Simulation summary

According to DFT-PBEsol, an iron substitutional on ruthenium (FeRu) in tetragonal Ru2ZnSi (space group #123) (doped with 25% iron) (remark: doubtful: the cell, or its vacuum, may be too small for this result) has a mean distance from the doped site to its 13 nearest neighbours of 2.646 Å.
At the DFT (r2SCAN) level, the rhombohedral Sn4PbS3Te2(11-20) surface (space group #160) (thickness t = 4.3 Å) shows a calculated smallest direct gap of 1.417 eV.